First-principles data

We ran ωB97M-V//PBE0-D3(BJ) on the gas-phase reaction Ge(OiPr)4 + H2O → Ge(OH)(OiPr)3 + iPrOH (remark: not checked against measurements) and found that its reaction enthalpy at 298 K is 8.5 kJ/mol, its Gibbs energy of reaction at 298 K and 1 bar is -7 kJ/mol, its Gibbs energy of reaction at 500 K and 1 bar is -19 kJ/mol and its Gibbs energy of reaction at 700 K and 1 bar is -32 kJ/mol.
When the gas-phase reaction Zn(iPr)Cl → ZnHCl + propene is calculated with ωB97M-V//PBE0-D3(BJ) (remark: not checked against measurements), the reaction enthalpy at 298 K is 83.9 kJ/mol, the Gibbs energy of reaction at 298 K and 1 bar is 39 kJ/mol, the Gibbs energy of reaction at 500 K and 1 bar is 7 kJ/mol and the Gibbs energy of reaction at 700 K and 1 bar is -25 kJ/mol.
We ran r²SCAN-D4//ωB97X-D3(BJ) on the gas-phase abstraction Ir(MeCp)(cod) + CH3 → Ir(cyclo[CH2CH2CHCHCH2CHCHCH])(MeCp) + CH4 (cod: 1,5-cyclooctadiene) (remark: the same calculation in ωB97M-V missed its lab check on transition metals' reaction enthalpies) and found that its reaction enthalpy at 298 K is -59.6 kJ/mol.
We ran ωB97M(2)//PBE0-D3(BJ) on the gas-phase reaction Pb(OEt)2 → Pb(OH)(OEt) + C2H4 (remark: not checked against measurements) and found that its reaction enthalpy at 298 K is 55.5 kJ/mol.
We ran PBE0-D3(BJ) on the gas-phase reaction ZnH2 → Zn + H2 (remark: not checked against measurements) and found that its reaction enthalpy at 298 K is -6.5 kJ/mol and its reaction entropy at 298 K and 1 bar is 91 J/(mol K).
We ran PBE0-D3(BJ)//ωB97X-D3(BJ) on the gas-phase protolysis NbI5 + N2H4 → Nb(NH2NH)I4 + HI (remark: the same calculation in ωB97M-V missed its lab check on transition metals' reaction enthalpies) and found that its reaction enthalpy at 298 K is -46.6 kJ/mol.
When the gas-phase reaction MoCpMe(CO)3 + NH3 → MoMe(NH2)(CO)3 + CpH is calculated with PBE0-D3(BJ) (remark: not checked against measurements), the reaction enthalpy at 298 K is 200.7 kJ/mol and the reaction entropy at 298 K and 1 bar is 47 J/(mol K).
We ran PBE0-D3(BJ)//ωB97X-D3(BJ) on the ligand redistribution GeCl4(g) + SiH(CH3)3(g) → GeHCl3(g) + SiCl(CH3)3(g) (remark: not checked against measurements) and found that its reaction enthalpy at 298 K is -55.7 kJ/mol.
We ran CCSD(T)//ωB97X-D3(BJ) on the gas-phase ligand exchange Si(CH3)4 + SiH2Cl2 → SiCl(CH3)3 + SiH2ClCH3 (remark: not checked against measurements) and found that its reaction enthalpy at 298 K is -25.0 kJ/mol.
When the gas-phase reaction SiMe3(NEt2) + HF → SiMe2F(NEt2) + CH4 is calculated with ωB97M(2)//PBE0-D3(BJ), the reaction enthalpy at 298 K is -163.2 kJ/mol.
We ran ωB97M(2)//PBE0-D3(BJ) on the gas-phase reaction Sb(NMe2)3 + HF → SbF(NMe2)2 + HNMe2 (remark: not checked against measurements) and found that its reaction enthalpy at 298 K is -66.4 kJ/mol.
We ran ωB97M-V//ωB97X-D3(BJ) on the gas-phase reaction H2O + cyclo[OSiH2OSiH2] → HOSiH2OSiH2OH (second reactant: a molecular model of a siloxane ring of two Si; surface modeled: silica) (remark: not checked against measurements) and found that its reaction enthalpy at 298 K is -123.1 kJ/mol, its Gibbs energy of reaction at 100 °C and 1 bar is -82.8 kJ/mol, its Gibbs energy of reaction at 200 °C and 1 bar is -71.2 kJ/mol, its Gibbs energy of reaction at 300 °C and 1 bar is -59.7 kJ/mol and its Gibbs energy of reaction at 400 °C and 1 bar is -48.3 kJ/mol.
We ran PBE0-D3(BJ)//ωB97X-D3(BJ) on the protolytic elimination of H2 from IrH(CO)4 + HCl to form IrCl(CO)4 in the gas phase (remark: the same calculation in ωB97M-V missed its lab check on transition metals' reaction enthalpies) and found that its reaction enthalpy at 298 K is 21.5 kJ/mol.
We ran r²SCAN-D4//ωB97X-D3(BJ) on the gas-phase ligand exchange Ni(CH2CHCH2)Cp + SiH2Cl2 → NiCpCl + SiH2ClCH2CHCH2 (remark: not checked against measurements) and found that its reaction enthalpy at 298 K is 52.0 kJ/mol.
We ran PBE0-D3(BJ) on the gas-phase reaction SiMe3(NC4H8) + NH3 → SiMe2(NH2)(NC4H8) + CH4 (NC4H8: pyrrolidino) and found that its reaction enthalpy at 298 K is -60.4 kJ/mol and its reaction entropy at 298 K and 1 bar is -6 J/(mol K).
We ran r²SCAN-D4//PBE0-D3(BJ) on the gas-phase reaction Si(NEtMe)4 → SiH(NEtMe)3 + MeN=CHMe (remark: not checked against measurements) and found that its reaction enthalpy at 298 K is 145.8 kJ/mol.
We ran ωB97M(2)//PBE0-D3(BJ) on the gas-phase reaction Rh(iPr-amd)(cod) + NH3 → Rh(NH2)(cod) + HiPr-amd (cod: 1,5-cyclooctadiene, iPr-amd: N,N'-diisopropylacetamidinato) (remark: not checked against measurements) and found that its reaction enthalpy at 298 K is 153.8 kJ/mol.
We ran optB88-vdW//PBE0-D3(BJ) on the gas-phase reaction CH3CHCHN(CH3)CH3 → CH3N(CH3)CHCHCH2 + H (remark: not checked against measurements) and found that its reaction enthalpy at 298 K is 336.8 kJ/mol.
When the gas-phase reaction cyclo[CH(SiCl3)CHCHCHCH] → cyclo[C(SiCl2)CHCHCHCH] + HCl is calculated with r²SCAN-D4//PBE0-D3(BJ) (remark: not checked against measurements), the reaction enthalpy at 298 K is 285.6 kJ/mol.
When the gas-phase reaction Zn(C2H5)Br → ZnBr + C2H5 is calculated with rev-vdW-DF2//PBE0-D3(BJ) (remark: not checked against measurements), the reaction enthalpy at 298 K is 268.9 kJ/mol.
We ran ωB97M(2)//PBE0-D3(BJ) on the gas-phase reaction Al(OiPr)3 + NH3 → Al(NH2)(OiPr)2 + iPrOH (remark: not checked against measurements) and found that its reaction enthalpy at 298 K is 47.5 kJ/mol.
We ran ωB97M(2)//PBE0-D3(BJ) on the gas-phase reaction SiH3(iPr) → SiH4 + propene (remark: not checked against measurements) and found that its reaction enthalpy at 298 K is 109.8 kJ/mol.
We ran r²SCAN-D4//ωB97X-D3(BJ) on the gas-phase oxidative addition of H2 to NiCl2 to form NiH2Cl2 (remark: the same calculation in ωB97M-V missed its lab check on transition metals' reaction enthalpies; a species has a lower, rearranged form; a species is a high-lying quintet, not what would really form) and found that its reaction enthalpy at 298 K is 318.6 kJ/mol.
We ran PW6B95-D3(BJ)//ωB97X-D3(BJ) on the gas-phase reaction HfI4 + B(OH)(OSiH3)2 → Hf(OB(OSiH3)2)I3 + HI (second reactant: a molecular model of boron's hydroxyl; surface modeled: silica) (remark: not checked against measurements; the new group bends back onto the metal, which a surface may not allow) and found that its reaction enthalpy at 298 K is -11.0 kJ/mol.
We ran ωB97M-V//ωB97X-D3(BJ) on the reaction of AlH(CH3)2 with Si2Cl6 to form AlH(SiCl3)(CH3) and SiCl3CH3 in the gas phase (remark: not checked against measurements) and found that its reaction enthalpy at 298 K is -30.8 kJ/mol, its Gibbs energy of reaction at 100 °C and 1 bar is -36.9 kJ/mol, its Gibbs energy of reaction at 200 °C and 1 bar is -39.2 kJ/mol, its Gibbs energy of reaction at 300 °C and 1 bar is -41.6 kJ/mol and its Gibbs energy of reaction at 400 °C and 1 bar is -44.1 kJ/mol.
We ran ωB97M-V//PBE0-D3(BJ) on the gas-phase reaction SnCl3(NHiPr) → SnHCl3 + HN=CMe2 (remark: not checked against measurements) and found that its reaction enthalpy at 298 K is 86.9 kJ/mol, its Gibbs energy of reaction at 298 K and 1 bar is 35 kJ/mol, its Gibbs energy of reaction at 500 K and 1 bar is -3 kJ/mol and its Gibbs energy of reaction at 700 K and 1 bar is -40 kJ/mol.
When the ligand redistribution SiH2Cl2(g) + AlI3(g) → SiH2ClI(g) + AlClI2(g) is calculated with PBE0-D3(BJ)//ωB97X-D3(BJ) (remark: not checked against measurements), the reaction enthalpy at 298 K is 7.1 kJ/mol.
When the gas-phase ligand exchange via proton transfer PtCl2(CO)2 + HN(CH3)2 → Pt(N(CH3)2)Cl(CO)2 + HCl is calculated with PW6B95-D3(BJ)//ωB97X-D3(BJ) (remark: the same calculation in ωB97M-V missed its lab check on transition metals' reaction enthalpies), the reaction enthalpy at 298 K is 84.3 kJ/mol.
We ran CCSD(T)//PBE0-D3(BJ) on the gas-phase reaction TaI5 + HF → TaFI4 + HI and found that its reaction enthalpy at 298 K is -32.2 kJ/mol.
We ran r²SCAN-D4//PBE0-D3(BJ) on the gas-phase reaction Ta(NtBu)(OiPr)3 → Ta(NtBu)H(OiPr)2 + Me2CO (remark: not checked against measurements) and found that its reaction enthalpy at 298 K is 200.4 kJ/mol.
We ran optB88-vdW//PBE0-D3(BJ) on the gas-phase reaction Al(C2H5)2(EtCp) → Al(EtCp) + CH3CH2CH2CH3 (remark: not checked against measurements) and found that its reaction enthalpy at 298 K is 14.5 kJ/mol.
When the gas-phase reaction Zr(NEt2)4 → ZrH(NEt2)3 + EtN=CHMe is calculated with ωB97M(2)//PBE0-D3(BJ) (remark: not checked against measurements), the reaction enthalpy at 298 K is 163.1 kJ/mol.